First-principles data

When CdHgS2 (space group No. 156) is calculated with LDA, the calculated band gap E_g is 0.0 eV.